First-principles data

With r²SCAN, we obtain for a-In-Ga-Zn-O (In:Ga:Zn = 2:1:3) containing an H_i defect (Zn–H–Zn bridge in charge state -1, bonds of 1.66 and 1.69 Å, min. H···O separation 2.54 Å) (remark: a learned potential made the glass; this method's wavenumbers just missed their lab check) a highest harmonic wavenumber of H of 1601 cm-1 and a Bader charge of H of -0.45 e.
With r²SCAN, we obtain for interstitial H in amorphous In-Ga-Zn oxide (In:Ga:Zn = 1:1:2) (charge -1, with H bonded to Zn at 1.69 Å, In at 1.90 Å, and 2.60 Å from the nearest O) (remark: a learned potential made the glass; this method's wavenumbers just missed their lab check) a highest harmonic wavenumber of H of 1370 cm-1 and a Bader charge of H of -0.42 e.
Calculations on an O vacancy holding one H in amorphous In-Ga-Zn oxide (In:Ga:Zn = 1:2:1) (charge +1, with H bonded to Ga at 1.74 Å, In at 1.90 Å, and 2.46 Å from the nearest O) with r²SCAN (remark: a learned potential made the glass; this method's wavenumbers just missed their lab check) yield a highest harmonic wavenumber of H of 1523 cm-1 and a Bader charge of H of -0.44 e.
With r²SCAN, we obtain for substitutional hydrogen on an oxygen site (H_O) in amorphous Ga2O3 (Ga–H–Ga bridge in charge state +1, bonds of 1.56 and 1.92 Å, min. H···O separation 2.17 Å) (remark: a learned potential made the glass; this method's wavenumbers just missed their lab check) a highest harmonic wavenumber of H of 1987 cm-1 and a Bader charge of H of -0.46 e.
With r²SCAN, we obtain for an O vacancy holding one H in amorphous Ga-Zn oxide (Ga:Zn = 2:1) (charge +1, with H bonded to Ga at 1.57 Å, and 2.66 Å from the nearest O) (remark: a learned potential made the glass; this method's wavenumbers just missed their lab check) a highest harmonic wavenumber of H of 1863 cm-1 and a Bader charge of H of -0.41 e.
Calculations on substitutional hydrogen on an oxygen site, H_O, in amorphous indium gallium zinc oxide (In:Ga:Zn = 5:1:6) (charge state +1, H bonded to Zn (1.64 Å) and In (1.93 Å), closest O 2.60 Å away from H) with r²SCAN (remark: a learned potential made the glass; this method's wavenumbers just missed their lab check) yield a highest harmonic wavenumber of H of 1617 cm-1 and a Bader charge of H of -0.46 e.
With r²SCAN, we obtain for interstitial H in non-crystalline In-Zn oxide of metal ratio In:Zn = 1:1 (charge state -1, H bonded to Zn (1.65 Å) and In (1.94 Å), closest O 2.43 Å away from H) (remark: a learned potential made the glass; this method's wavenumbers just missed their lab check) a highest harmonic wavenumber of H of 1512 cm-1 and a Bader charge of H of -0.45 e.
Calculations on a-In-Ga-Zn-O (In:Ga:Zn = 2:1:1) containing an H_i defect (charge state -1, H bonded to Zn (1.62 Å) and Ga (1.83 Å), closest O 2.45 Å away from H) with r²SCAN (remark: a learned potential made the glass; this method's wavenumbers just missed their lab check) yield a highest harmonic wavenumber of H of 1699 cm-1 and a Bader charge of H of -0.46 e.
Calculations on an H-occupied O vacancy in amorphous In-Zn oxide with In:Zn = 5:1 (q = +1, d(H–Zn) = 1.77, 1.95 Å, d(H–In) = 1.97 Å, nearest H···O = 2.88 Å) with r²SCAN (remark: a learned potential made the glass; this method's wavenumbers just missed their lab check) yield a highest harmonic wavenumber of H of 1236 cm-1 and a Bader charge of H of -0.47 e.
With r²SCAN, we obtain for an H-occupied O vacancy in amorphous Ga-Zn oxide with Ga:Zn = 1:1 (charge state -1, H bonded to Ga (1.66 Å) and Zn (1.84 Å), closest O 2.47 Å away from H) (remark: a learned potential made the glass; this method's wavenumbers just missed their lab check) a highest harmonic wavenumber of H of 1524 cm-1 and a Bader charge of H of -0.47 e.
Calculations on a-In-Ga-Zn-O (In:Ga:Zn = 1:3:2) containing an H_i defect (charge state -1, H bonded to Ga (1.56 Å) and Zn (1.78 Å), closest O 2.37 Å away from H) with r²SCAN (remark: a learned potential made the glass; this method's wavenumbers just missed their lab check) yield a highest harmonic wavenumber of H of 2006 cm-1 and a Bader charge of H of -0.40 e.
Calculations on interstitial H in non-crystalline In-Ga oxide of metal ratio In:Ga = 2:1 (In–H–In bridge in charge state -1, bonds of 1.96 and 2.00 Å, min. H···O separation 2.65 Å) with r²SCAN (remark: a learned potential made the glass; this method's wavenumbers just missed their lab check) yield a highest harmonic wavenumber of H of 1202 cm-1 and a Bader charge of H of -0.49 e.
Calculations on an H-occupied O vacancy in amorphous In-Zn oxide with In:Zn = 1:2 (defect charge -1, H lying 2.66 Å from the closest O and bound to Zn at 1.71 Å and to In at 2.04 and 2.13 Å) with r²SCAN (remark: a learned potential made the glass; this method's wavenumbers just missed their lab check) yield a highest harmonic wavenumber of H of 1363 cm-1 and a Bader charge of H of -0.49 e.
With r²SCAN, we obtain for interstitial H in amorphous In-Ga oxide (In:Ga = 1:2) (charge -1, with H bonded to In at 1.75 Å, In at 1.98 Å, and 2.38 Å from the nearest O) (remark: a learned potential made the glass; this method's wavenumbers just missed their lab check) a highest harmonic wavenumber of H of 1797 cm-1 and a Bader charge of H of -0.40 e.
Calculations on substitutional hydrogen on an oxygen site, H_O, in amorphous indium gallium zinc oxide (In:Ga:Zn = 1:4:1) (Ga–H–Ga bridge in charge state +1, bonds of 1.63 and 1.82 Å, min. H···O separation 2.50 Å) with r²SCAN (remark: a learned potential made the glass; this method's wavenumbers just missed their lab check) yield a highest harmonic wavenumber of H of 1763 cm-1 and a Bader charge of H of -0.47 e.
With r²SCAN, we obtain for a-In-Ga-Zn-O (In:Ga:Zn = 3:1:1) containing an H_i defect (In–H–In bridge in charge state -1, bonds of 1.85 and 2.03 Å, min. H···O separation 2.44 Å) (remark: a learned potential made the glass; this method's wavenumbers just missed their lab check) a highest harmonic wavenumber of H of 1384 cm-1 and a Bader charge of H of -0.43 e.
With r²SCAN, we obtain for interstitial H in amorphous In-Ga-Zn oxide (In:Ga:Zn = 2:1:2) (charge -1, with H bonded to Zn at 1.63 Å, In at 1.89 Å, and 2.81 Å from the nearest O) (remark: a learned potential made the glass; this method's wavenumbers just missed their lab check) a highest harmonic wavenumber of H of 1648 cm-1 and a Bader charge of H of -0.42 e.
Calculations on an O vacancy holding one H in amorphous In-Ga-Sn oxide (In:Ga:Sn = 4:1:1) (charge -1, with H bonded to Ga at 1.63 Å, In at 2.29 Å, and 2.65 Å from the nearest O) with r²SCAN (remark: a learned potential made the glass; this method's wavenumbers just missed their lab check) yield a highest harmonic wavenumber of H of 1590 cm-1 and a Bader charge of H of -0.48 e.
Calculations on H_i in amorphous InGaZnO4 (charge state -1, H bonded to Ga (1.61 Å) and Zn (1.75 Å), closest O 2.53 Å away from H) with r²SCAN (remark: a learned potential made the glass; this method's wavenumbers just missed their lab check) yield a highest harmonic wavenumber of H of 1690 cm-1 and a Bader charge of H of -0.40 e.
With r²SCAN, we obtain for substitutional hydrogen on an oxygen site, H_O, in amorphous indium tin zinc oxide (In:Sn:Zn = 3:1:2) (charge state -1, H bonded to In (1.80 Å) and Zn (2.11 Å), closest O 2.60 Å away from H) (remark: a learned potential made the glass; this method's wavenumbers just missed their lab check) a highest harmonic wavenumber of H of 1501 cm-1 and a Bader charge of H of -0.46 e.
With r²SCAN, we obtain for a-In-Ga-Zn-O (In:Ga:Zn = 4:2:3) containing an H_i defect (In–H–In bridge in charge state -1, bonds of 1.82 and 2.02 Å, min. H···O separation 2.48 Å) (remark: a learned potential made the glass; this method's wavenumbers just missed their lab check) a highest harmonic wavenumber of H of 1520 cm-1 and a Bader charge of H of -0.43 e.
With r²SCAN, we obtain for a-In-Ga-Zn-O (In:Ga:Zn = 3:2:1) containing an H_i defect (In–H–In bridge in charge state -1, bonds of 1.83 and 1.90 Å, min. H···O separation 2.40 Å) (remark: a learned potential made the glass; this method's wavenumbers just missed their lab check) a highest harmonic wavenumber of H of 1652 cm-1 and a Bader charge of H of -0.42 e.
Calculations on substitutional hydrogen on an oxygen site, H_O, in amorphous indium gallium zinc oxide (In:Ga:Zn = 2:3:1) (charge state +1, H bonded to Ga (1.60 Å) and In (1.92 Å), closest O 2.43 Å away from H) with r²SCAN (remark: a learned potential made the glass; this method's wavenumbers just missed their lab check) yield a highest harmonic wavenumber of H of 1957 cm-1 and a Bader charge of H of -0.47 e.
With r²SCAN, we obtain for a-In-Ga-Zn-O (In:Ga:Zn = 1:3:6) containing an H_i defect (Zn–H–Zn bridge in charge state -1, bonds of 1.57 and 1.88 Å, min. H···O separation 2.35 Å) (remark: a learned potential made the glass; this method's wavenumbers just missed their lab check) a highest harmonic wavenumber of H of 1793 cm-1 and a Bader charge of H of -0.41 e.
With r²SCAN, we obtain for an O vacancy holding one H in amorphous In-Zn oxide (In:Zn = 2:1) (charge -1, with H bonded to In at 1.95 Å, In at 2.05 Å, and 2.38 Å from the nearest O) (remark: a learned potential made the glass; this method's wavenumbers just missed their lab check) a highest harmonic wavenumber of H of 1241 cm-1 and a Bader charge of H of -0.48 e.
With r²SCAN, we obtain for an H-occupied O vacancy in amorphous In-Sn oxide with In:Sn = 9:1 (charge: -1, H–In bonds: 1.90 Å, 2.19 Å, 2.21 Å, H to nearest O: 2.66 Å) (remark: a learned potential made the glass; this method's wavenumbers just missed their lab check) a highest harmonic wavenumber of H of 1282 cm-1 and a Bader charge of H of -0.48 e.
Calculations on interstitial H in amorphous In-Ga-Zn oxide (In:Ga:Zn = 1:1:4) (charge -1, with H bonded to Zn at 1.67 Å, In at 1.97 Å, and 2.64 Å from the nearest O) with r²SCAN (remark: a learned potential made the glass; this method's wavenumbers just missed their lab check) yield a highest harmonic wavenumber of H of 1526 cm-1 and a Bader charge of H of -0.44 e.
With r²SCAN, we obtain for an H-occupied O vacancy in amorphous In-Ga oxide with In:Ga = 1:1 (charge state +1, H bonded to Ga (1.68 Å) and In (1.92 Å), closest O 2.63 Å away from H) (remark: a learned potential made the glass; this method's wavenumbers just missed their lab check) a highest harmonic wavenumber of H of 1716 cm-1 and a Bader charge of H of -0.49 e.
With r²SCAN, we obtain for interstitial H in non-crystalline In-Zn oxide of metal ratio In:Zn = 1:5 (Zn–H–Zn bridge in charge state -1, bonds of 1.63 and 1.67 Å, min. H···O separation 2.57 Å) (remark: a learned potential made the glass; this method's wavenumbers just missed their lab check) a highest harmonic wavenumber of H of 1600 cm-1 and a Bader charge of H of -0.41 e.
With r²SCAN, we obtain for interstitial H in non-crystalline In-Ga oxide of metal ratio In:Ga = 3:1 (In–H–In bridge in charge state -1, bonds of 1.77 and 2.18 Å, min. H···O separation 2.21 Å) (remark: a learned potential made the glass; this method's wavenumbers just missed their lab check) a highest harmonic wavenumber of H of 1711 cm-1 and a Bader charge of H of -0.42 e.
With r²SCAN, we obtain for an H-occupied O vacancy in amorphous Ga-Zn oxide with Ga:Zn = 1:2 (charge state +1, H bonded to Ga (1.65 Å) and Zn (1.85 Å), closest O 2.84 Å away from H) (remark: a learned potential made the glass; this method's wavenumbers just missed their lab check) a highest harmonic wavenumber of H of 1550 cm-1 and a Bader charge of H of -0.46 e.
With r²SCAN, we obtain for interstitial H in amorphous In-Zn oxide (In:Zn = 1:3) (charge -1, with H bonded to Zn at 1.67 Å, Zn at 1.71 Å, and 2.45 Å from the nearest O) (remark: a learned potential made the glass; this method's wavenumbers just missed their lab check) a highest harmonic wavenumber of H of 1611 cm-1 and a Bader charge of H of -0.45 e.